Crystal & Symmetry & Functional & Result \\
\hline
RbRhSe₂ & No. 166 & DFT-r2SCAN & shear modulus 31.7 GPa; E-modulus 80.5 GPa; lateral contraction ratio ν 0.27; crystal density 5.97 g/cm^3; B 57.1 GPa; A^U 1.4 \\
Ba₇SnBi₂O₂ & No. 139 & r2SCAN+rVV10 & number of electrons in occupied 6s states per Bi atom 1.8; occupied Bi 6s band center relative to the valence band maximum -10.21 eV; number of electrons in occupied 6p states per Bi atom 4.8; occupied Bi 6p band center relative to the valence band maximum -1.74 eV; number of electrons in occupied 2p states per O atom 5.3; occupied O 2p band center relative to the valence band maximum -3.71 eV \\